## Mg2ZnI6 (space group C2/m)
HSE06+D3 results
cell volume per atom: 34.6 Å³ per atom

## RuCu3Ni2Pt2 (space group Fmmm)
PET-OMat-S (machine-learned potential) results
modulus of rigidity (Hill average): 71.11 GPa
VRH Young's modulus: 189.3 GPa
highest phonon frequency at q = 0 for the cell used in the calculation: 259.8 cm^-1
mixing energy relative to PtNiCu2 and PtNiRu2 in the P4/mmm structure: 47.99 meV per atom
νH: 0.331
polycrystalline longitudinal elastic wave velocity vl: 4.672 km s⁻¹